Calculated properties

formula; space group; theory; colour CIELAB (L*); colour CIELAB (a*); colour CIELAB (b*); colour CIELAB (C*)
tetragonal CaHf₂Pd₃; P4/mmm, No. 123; DFT (r2SCAN); 74; 0.00; 18; 18